Sn2Ge6Se7Te (Pm), neutral Te interstitial, 32-atom cell, from the pure elements
functional: r2SCAN+rVV10
E_f: 1.99 eV

Sn2Si3 (I-4m2)
functional: DFT (LDA)
formation energy per atom: 0.14 eV atom⁻¹